DFT results

## SiO2 on a Si(111) substrate, Si dangling bond (backed by three Si, a centre of the Pb family) near the interface, depth in Si = 1.1 Å, relative to interface 1
HSE results
remark: one site in one model; this method failed its lab check
transition level above valence band of amorphous SiO2 (0/-1): 4.57 eV
transition level below conduction band of amorphous SiO2 (0/-1): 2.90 eV

## aqueous cleavage of the Si-O bond of Si(OH)2-O in the ring Si(OH)2O(Si(OH)2O)2 (a cluster model of strained SiO2) by water (helped by H3PO4), 3 extra explicit H2O, [etchant] = 1 M, associative pathway
ωB97M-V/C-PCM//B3LYP-D4 results
remark: this method missed its lab check; the change with temperature is unreliable
log10 of the Eyring rate per bond in s⁻¹ (80 °C, 1 mol/L of etchant): -0.4
log10 of the Eyring rate per bond in s⁻¹ (160 °C, 1 mol/L of etchant): -0.3

## compacted SiO2 glass, one He atom, at the transition state in the bottleneck of one simulation cell, within a ring of 8 Si and 8 O, centered 1.96 Å from the nearest atom of the unperturbed glass, shortest contact He···O 2.23 Å
r2SCAN+rVV10 results
remark: the glass is a bond-switching model
harmonic wavenumber of the guest with the glass held still (highest mode): 510 cm-1
harmonic wavenumber of the guest with the glass held still (2nd highest mode): 260 cm-1

## gas-phase dissociation GaMe(OSiMe3)⁺ → Ga(OSiMe3) + CH3⁺
ωB97M-V//ωB97X-D3(BJ) results
remark: not checked against measurements
dissociation energy at 0 K: 4.20 eV